Within r²SCAN+rVV10, perovskite CrInO3(001) (d_slab = 5.2 Å) (remark: not the ground state) is found to have an electron affinity of 4.58 eV.